DFT results

## Mg₃Hf₄N₈ in R3̄m
r²SCAN results
shear modulus: 104 GPa
Young's modulus: 258 GPa

## coesite (silicon(IV) oxide) in C2/c
r2SCAN+rVV10 results
shear modulus: 62 GPa
Young's modulus: 156 GPa
measured: shear modulus 61.6 GPa (coesite, 298 K, isotropic aggregate), Young's modulus 157.06 GPa (coesite, 298 K, isotropic aggregate average from single-crystal elastic constants)

## Sc₄Hf₃ZrFe₁₆ in R3m
r²SCAN results
shear modulus: 84 GPa
Young's modulus: 209 GPa

## K₈FeSb₇S₁₆ in C2
r2SCAN+rVV10 results
shear modulus: 9 GPa
Young's modulus: 24 GPa

## Zn3Be4O7 in P63
r²SCAN results
shear modulus: 88 GPa
Young's modulus: 228 GPa

## SrCa3Y2Hf8Cu3Te6 in I4/mmm
r²SCAN results
shear modulus: 33 GPa
Young's modulus: 85 GPa

## Co₂NiGe₃ in Pnma
r²SCAN results
shear modulus: 84 GPa
Young's modulus: 212 GPa

## PbBiScO₆ in P4₂nm
r2SCAN+rVV10 results
shear modulus: 70 GPa
Young's modulus: 184 GPa

## rutile titanium(IV) oxide
GGA-PBEsol results
shear modulus: 112 GPa
Young's modulus: 289 GPa
measured: shear modulus 112.4 GPa (rutile, ultrasonic), Young's modulus 290 GPa (rutile)

## ZrTe₂O₈ in C2/c
r²SCAN results
shear modulus: 51 GPa
Young's modulus: 128 GPa

## lithium iron dioxide (LiFeO₂) in Pnma
r2SCAN+U results
shear modulus: 90 GPa
Young's modulus: 225 GPa

## Mg₂Ta₂C₃ in R3̄m
LDA results
shear modulus: 70 GPa
Young's modulus: 181 GPa

## Cu₄Sn₃Sb in P6̄m2
r2SCAN+rVV10 results
shear modulus: 38 GPa
Young's modulus: 100 GPa

## Ti₄Si₃As₅ in P4̄2m
r²SCAN results
shear modulus: 99 GPa
Young's modulus: 237 GPa

## CsSn2Br5 in I4/mcm
r2SCAN+rVV10 results
shear modulus: 9 GPa
Young's modulus: 23 GPa

## Na₈Ba₃SrMg₄(PO₄)₈ in P1̄
r²SCAN results
shear modulus: 52 GPa
Young's modulus: 131 GPa

## AcAl₂ in Fd3̄m
r²SCAN results
shear modulus: 45 GPa
Young's modulus: 108 GPa

## Ca₂Th₅N₆Cl₂F₄ in R3̄m
r2SCAN+rVV10 results
shear modulus: 29 GPa
Young's modulus: 76 GPa

## Zr₄Co₇Ga in R3̄m
r²SCAN results
shear modulus: 56 GPa
Young's modulus: 151 GPa

## GeSi₃C₄ in P6₃mc
r2SCAN+rVV10 results
shear modulus: 191 GPa
Young's modulus: 445 GPa

## ScFe₂Si₂ in I4/mmm
r²SCAN results
shear modulus: 63 GPa
Young's modulus: 163 GPa

## Y₂₄UMo₃O₄₈ in R3̄
r²SCAN results
shear modulus: 69 GPa
Young's modulus: 180 GPa

## Mn₈Sn₅ in Pnma
r²SCAN results
shear modulus: 44 GPa
Young's modulus: 107 GPa

## (CO₂)₂(SO₃) in C2
r2SCAN+rVV10 results
shear modulus: 5 GPa
Young's modulus: 12 GPa